[r²SCAN+SOC] ScZr3Cu4 (110) in P4/mmm, t_film = 11.3 Å: DOS within ~0.2 eV of EF = 1.134 states/eV per atom
[DFT-PBEsol] Rh3CuZn2 in Cmmm: calculated E_gap = 0.00 eV
[DFT-PBEsol] FePt5 (110) in P4/mmm, t_film = 7.7 Å: WF = 5.48 eV
[DFT-HSE06] Ta4Mo5 (110) in I4/mmm, t_film = 13.6 Å: DOS within ~0.2 eV of EF = 0.655 states/eV per atom
[OFR2] Mg2ZnO3 in P42/mmc, Cd substitutional on Zn, 1/8 substitution (remark: doubtful: it includes the strain energy of another functional's geometry): substitutional energy = 1.01 eV
[DFT (LDA)] PdGeS3, 2D sheet (remark: doubtful: this method may have relaxed the cell to another structure than the given one): electron affinity χ = 4.81 eV
[DFT-r2SCAN] Ca2Ir3PtSi4 in C222, Ga substitutional on Si (site 2 of 3), 1/12 substitution: substitutional energy = 0.43 eV
[DFT-HSE06] NbCo (10-10) in P63/mmc, t_film = 12.9 Å: WF = 4.37 eV
[DFT-PBEsol] Ti2IrSi2 (010) in C2/m, t_film = 7.7 Å: calculated E_gap = 0.00 eV
[r²SCAN+rVV10] ZrSHBr, 2D sheet: calculated largest energy gap near the Fermi level = 2.434 eV, calculated occupied-unoccupied gap = 2.434 eV
[DFT-r2SCAN] NaAg2AsO4 in I-42m, (100) surface, 9.9 Å film: γ_surf = 0.70 J m⁻²
[DFT-PBEsol] HfIr2In (100) in I4/mmm, t_film = 8.6 Å: DOS within ~0.2 eV of EF = 0.520 states/eV per atom
[DFT-PBEsol] PdAg4Sn (010) in C2/m, t_film = 4.3 Å: WF = 4.38 eV
[r²SCAN+rVV10] FeCo3Pd2 in P-3m1, (10-10) surface, 9.0 Å film: DOS within ~0.2 eV of EF = 0.748 states/eV per atom, spin polarization around the Fermi energy = -64.63 %, largest single-site spin moment (m_max) = 3.030 Bohr magnetons
[HSEsol] WMoO6 in Pm: calculated E_gap = 2.68 eV
[DFT-r2SCAN] Cu2GaAlTe4 in I-42m, Mn substitutional on Cu, 1/8 substitution: lattice parameter along the a axis = 6.107 Å, unit-cell parameter c = 12.02 Å, ⟨dNN⟩ (dopant site, 4-fold coordination) = 2.707 Å, relative change in volume per atom = 2.281 %
[HSE12s] La3Cu2Zn7 (100) in C2/m, t_film = 4.4 Å: calculated E_gap = 0.00 eV
[DFT-HSE06] MgYIn in P31m, Mn substitutional on Mg, 1/9 substitution: DOS within ~0.4 eV of EF = 0.223 states/eV per atom, spin polarization around the Fermi energy = -9.66 %, total spin magnetic moment of the cell = 4.891 Bohr magnetons, largest single-site spin moment (m_max) = 4.622 Bohr magnetons
[DFT (LDA)] AgCuAl4 in P3m1, neutral antisite Ag on the Al sublattice (site 4 of 4), 24-atom host supercell, chemical potentials taken from the elemental phases (remark: doubtful: it includes the strain energy of another functional's geometry): defect formation enthalpy ΔHf = -0.01 eV
[r²SCAN+SOC] Hf6In2N in P-3m1, (0001) surface, 5.1 Å film (remark: doubtful: it includes the strain energy of another functional's geometry): γ_surf = 1.83 J m⁻²
[DFT (LDA)] cubic perovskite KCuF3, Cl substitutional on F, x_Cl = 16.7%: DOS within ~0.4 eV of EF = 0.310 states/eV per atom
[MACE-MPA-0 (machine-learned potential)] MgZn2P2 in P-3m1: mean atomic volume = 17.9 Å³ per atom
[DFT-PBEsol] Ag6ZnGa5 in C2/m (remark: without LO-TO splitting): highest phonon wavenumber at q = 0 (without LO–TO splitting) = 182 cm^-1
[DFT-r2SCAN] half-Heusler TaIrGe, Pt substitutional on Ir, 1/8 substitution: lattice parameter along the a axis = 5.990 Å, ⟨dNN⟩ (dopant site, 8-fold coordination) = 2.620 Å, relative change in volume per atom = 0.297 %
[DFT-HSE06] SnGeBi2Te5 in R3m, neutral antisite Ge on the Sn sublattice, 36 atoms/cell: calculated largest energy gap near the Fermi level = 0.417 eV, calculated occupied-unoccupied gap = 0.417 eV
[rev-vdW-DF2] YPdAuIn in F-43m: DOS within ~0.2 eV of EF = 0.525 states/eV per atom, average band velocity magnitude at EF = 6.826 10⁵ m/s
[TM] CmAs, (001) surface slab, ca. 12 Å thick: DOS within ~0.2 eV of EF = 0.126 states/eV per atom, spin polarization around the Fermi energy = 68.37 %, largest single-site spin moment (m_max) = 6.709 Bohr magnetons
[DFT-PBEsol] NbMnRuIr in F-43m, neutral antisite Nb on the Ru sublattice, 32-atom host supercell, chemical potentials taken from the elemental phases: defect formation enthalpy ΔHf = 0.21 eV
[DFT-HSE06] HfZrNb2N4 in P-6m2: DOS within ~0.4 eV of EF = 0.298 states/eV per atom
[DFT-HSE06] ordered Hf0.75Ti0.25As (11-20) in P3m1, t_film = 7.4 Å (remark: doubtful: it includes the strain energy of another functional's geometry): γ_surf = 1.52 J m⁻²
[DFT-r2SCAN] Cu5ZnO8 in F-43m, neutral missing O atom (next to 4 Cu), 28 atoms/cell: DOS within ~0.4 eV of EF = 0.428 states/eV per atom, spin polarization around the Fermi energy = -20.12 %, total spin magnetic moment of the cell = 9.985 Bohr magnetons, largest single-site spin moment (m_max) = 0.968 Bohr magnetons
[DFT-r2SCAN] ordered Sn0.25Ge0.75 (110) in Imm2, H-terminated 11.9 Å slab: calculated Eg (direct) = 0.725 eV